Calculated properties

Crystal & Symmetry & System & Method & Result & experiment \\
\hline
tetragonal BaMoO4 & - & - & vdW-DF3-opt1 & calculated band gap 4.0 eV & optical gap = 4.3 eV (scheelite, powder, solid-state synthesis at 900 C, crystallite size 154 nm, UV-Vis absorption) \\
Ba2Zn4Bi3P & C222, #21 & (001)-plane biaxial strain: +3%, cell clamped out of plane & SOGGA & mean in-plane stress, positive in tension 3.217 GPa & - \\
TiAgAl2 & Fm-3m, #225 & - & r2SCAN & lattice constant a 6.359 Å; density 5.416 g/cm³; mean distance to the nearest neighbour 2.754 Å & - \\
Ga3NAs2 & P3m1, #156 & - & revTPSS & density of states within about 0.2 eV of the Fermi level 0.100 states/eV per atom & - \\